Simulation summary

tetragonal Ga2SiSe in #122, neutral v_Se by r2SCAN+rVV10 with the RPA's correction → formation energy of a neutral Se vacancy including the random phase approximation correction 3.78 eV